DFT results

compound, system, method, remark, result
MoH(CO)2 adsorbed on Mo(110), -, r²SCAN+rVV10//rev-vdW-DF2, the same calculation in rev-vdW-DF2 missed its lab check, "formation energy relative to Mo(s), CH4(g), H2O(g) and H2(g) 1.43 eV"
atomic O adsorbed on Ru(0001) precovered with 2.0 tmm per nm², "1.02 nm² cell, tmm: trimethylenemethane", RPBE//rev-vdW-DF2, the same calculation in rev-vdW-DF2 missed its lab check on clean surfaces, formation energy relative to H2O(g) and H2(g) -0.08 eV; adsorption energy relative to that on the clean surface (positive = destabilized) 0.10 eV
Zn(acac) adsorbed on Rh(111), acac: acetylacetonate, RPBE//rev-vdW-DF2, the same calculation in rev-vdW-DF2 missed its lab check, "formation energy relative to Zn(s), CH4(g), H2O(g) and H2(g) 6.02 eV"
one F atom replacing one O atom in a-InGaZnO4 cooled at a rate of 270 K ps⁻¹, "former O site (originally Ga/Ga/Zn/In neighbors at 1.88/1.91/2.09/2.28 Å), EF at CB edge, vs. 1/2 F2 and 1/2 O2", HSE06 (relaxed in HSE06), a learned potential made the glass; not checked against measurements; one site in one model; may include the glass's own relaxation, formation energy at charge +1 -0.57 eV
adsorbed CH2NCH on Ir(111), -, RPBE//rev-vdW-DF2, the same calculation in rev-vdW-DF2 missed its lab check, formation energy w.r.t. CH4(g) + NH3(g) + H2(g) 3.16 eV